PdNiAgIn2 (P3m1) / LAK / volume 19.7 Å³/atom
BeCd₄S₅ (I4̄) / GGA-PBEsol / elastic constant C13 57.99 GPa / elastic constant C33 87.88 GPa / elastic constant C44 32.64 GPa / Poisson's ratio (Hill average) 0.344 / longitudinal speed of sound in a polycrystal 4.589 km/s / transverse speed of sound in a polycrystal 2.235 km/s
MgY₄Se₇ (Cm) / HSE / calculated band gap 1.38 eV
IrZn6 (Fm-3m) / r²SCAN / density 9.280 g/cm³ / mean distance to the nearest neighbour 2.644 Å / lattice constant a 7.479 Å / mean distance from the Ir site to its 12 nearest neighbours 2.644 Å
RbAu₂PSe₄ (I222), at 1.5 GPa / PET-OMat-S (machine-learned potential) (remark: without LO-TO splitting) / highest zone-center phonon frequency 403 cm-1
MgLi₂SnTe₄ (I4̄) / v2-sregTM / calculated band gap 1.45 eV
Ca₃ZnO (Pm3̄m) / r²SCAN / lattice constant a 4.803 Å / density 3.021 g/cm³ / mean distance to the nearest neighbour 2.601 Å
Ti2NP (P63/mmc) / r²SCAN / formation energy -1.58 eV/atom
Ti₂GeSi₃ (Pmm2) / GGA-PBEsol / density of states within about 0.2 eV of the Fermi level 0.476 states/eV per atom / Drude plasma energy (mean over directions) 5.750 eV / resistivity times mean free path, ρλ (mean over directions) 9.827 10⁻¹⁶ Ω m²
KLuO2 (P63/mmc), on the lattice of KYO2 / LDA (remark: without LO-TO splitting) / highest zone-center phonon frequency 486 cm-1
cadmium metastannate (P2₁/m) / LDA (remark: doubtful) / hole mass (harmonic mean over directions) 0.701 m_e
Na2CaSiSe4 (I-42m) / N12 / volume 23.6 Å³/atom
Sr₂ZrSnO₆ (C2/m) / rigid-ion Morse (force field) / shear modulus (Hill average) 76.48 GPa / Young's modulus (Hill average) 197.2 GPa / Poisson's ratio (Hill average) 0.289 / longitudinal speed of sound in a polycrystal 6.663 km/s / transverse speed of sound in a polycrystal 3.627 km/s / elastic Debye temperature 502.9 K
ZnCdGa₄O₈ (C2/m) / r2SCAN+D3(BJ) / volume 10.7 Å³/atom
Hf₂NiGa₃ (R3̄m) / HSE / volume 15.9 Å³/atom
InGaS₂Se (Cm), +1.5% biaxial strain in the (001) plane / GGA-PBEsol / volume 24.7 Å³/atom